First-principles data

r2SCAN+D4 gives PtXeF6 [No. 2] a density of 5.46 g/cm³ and an energy above competing phases of 6 meV/atom.
PBE predicts that PtMg2Li [No. 225] has a density of 6.26 g/cm³, an energy above competing phases of -88 meV/atom, a cohesive energy of 3.16 eV/atom and a states at Fermi level of 0.38 per eV per atom.
r2SCAN+U predicts that BeCrF6 [R-3] has a density of 3.66 g/cm³ and an energy above competing phases of 87 meV/atom.
r²SCAN predicts that ZnSr2TeO6 [No. 166] has a density of 5.86 g/cm³, an energy above competing phases of 69 meV/atom and a cohesive energy of 4.61 eV/atom.
r2SCAN+U predicts that CoMn2F6 [P21/c] has a density of 4.18 g/cm³ and an energy above competing phases of 4 meV/atom.
r²SCAN predicts that RuCs2H6Te [No. 164] has a density of 4.04 g/cm³, an energy above competing phases of 230 meV/atom and a cohesive energy of 2.54 eV/atom.
r2SCAN+rVV10 predicts that Nb3Cl8 [No. 156] has a density of 3.82 g/cm³, an energy above competing phases of -43 meV/atom and a cohesive energy of 4.45 eV/atom. Experimentally, Nb3Cl8 (P-3m1) has a density of 3.87 g/cm³ (single crystal, X-ray density, Weissenberg X-ray diffraction).
r²SCAN gives Pt2YKAs2 [No. 194] a density of 7.95 g/cm³, a cohesive energy of 4.66 eV/atom and a states at Fermi level of 0.53 per eV per atom.
r²SCAN predicts that MnBaO2 [No. 152] has a density of 5.51 g/cm³, an energy above competing phases of -15 meV/atom and a cohesive energy of 5.16 eV/atom.
PBE gives Na3Ge [P63/mmc] a density of 2.11 g/cm³, a cohesive energy of 1.76 eV/atom and a states at Fermi level of 0.97 per eV per atom.
r2SCAN+rVV10 gives Bi2GdI4Br [No. 11] a density of 6.25 g/cm³, an energy above competing phases of 31 meV/atom and a cohesive energy of 3.11 eV/atom.
r²SCAN gives Cd2Pt2Mg3Sc5 [No. 216] a density of 5.82 g/cm³, an energy above competing phases of -4 meV/atom, a cohesive energy of 3.85 eV/atom and a states at Fermi level of 0.61 per eV per atom.
PBE predicts that Mo3P [No. 121] has a density of 9.05 g/cm³, an energy above competing phases of -21 meV/atom, a cohesive energy of 5.97 eV/atom and a states at Fermi level of 0.74 per eV per atom. When Mo3P (I-42m) is measured, the density is 9.14 g/cm³ (tetragonal).
r²SCAN gives VNiKO4 [No. 33] a density of 3.36 g/cm³, an energy above competing phases of 71 meV/atom and a cohesive energy of 5.18 eV/atom.
PBE predicts that BaFe2O4 [C2] has a density of 4.55 g/cm³, an energy above competing phases of 6 meV/atom and a cohesive energy of 5.31 eV/atom. Measurements on BaFe2O4 (hexagonal, P63/mmc) find a density of 4.78 g/cm³ (298 K, X-ray).
r²SCAN predicts that Zn7Mg3Sc2 [No. 164] has a density of 5.04 g/cm³, an energy above competing phases of 22 meV/atom, a cohesive energy of 2.22 eV/atom and a states at Fermi level of 0.51 per eV per atom.
r2SCAN+U+rVV10 predicts that TiMnLiBr6 [No. 149] has a density of 4.15 g/cm³ and an energy above competing phases of -3 meV/atom.
r²SCAN predicts that Pb3AuPt2Na3 [No. 189] (without spin polarization) has a density of 10.08 g/cm³, a cohesive energy of 3.22 eV/atom and a states at Fermi level of 0.45 per eV per atom.
r²SCAN predicts that YAlC4 [I41/amd] has a density of 3.61 g/cm³, a cohesive energy of 6.38 eV/atom and a states at Fermi level of 0.252 per eV per atom.
r2SCAN+rVV10 gives KBe2BO3F2 [No. 167] a density of 2.54 g/cm³, an energy above competing phases of -22 meV/atom and a cohesive energy of 5.89 eV/atom. When KBe2BO3F2 (R32) is measured, the density is 2.4 g/cm³ (single crystal).
r²SCAN gives AgF3 [No. 167] a density of 4.49 g/cm³.
r²SCAN gives Al2Fe3Ag5S10 [No. 6] a density of 4.28 g/cm³, an energy above competing phases of 23 meV/atom and a cohesive energy of 3.86 eV/atom.
PBE predicts that LiF5 [No. 160] has a density of 1.91 g/cm³, an energy above competing phases of 9 meV/atom and a cohesive energy of 2.21 eV/atom.
r²SCAN predicts that KPt4B4 [I4/m] has a density of 11.52 g/cm³, a cohesive energy of 5.63 eV/atom and a states at Fermi level of 0.31 per eV per atom.